{"formula": "AlN, layered hexagonal, buckling suppressed by constraint, cation-site dopants B (4.17%) and Lu (4.17%)", "case": "stress-free, one quasi-random Al44B2Lu2N48 cell", "xc": "PBEsol", "remark": "the same calculation in HSE06 missed its lab check", "calculated energy band gap (counting any defect levels) [eV]": 2.76}